{"formula": "amorphous InGaZnO₄ generated with a cooling rate of 270 K/ps", "case": "O atom (bonded to 1 Ga and 2 Zn at 1.82 to 1.97 Å), quenched, defect-free, sample ID 2", "xc": "HSE06 on r2SCAN geometries", "remark": "such values missed their lab check; a learned potential made the glass", "quadrupole coupling C_Q of ¹⁷O [MHz]": 4.64}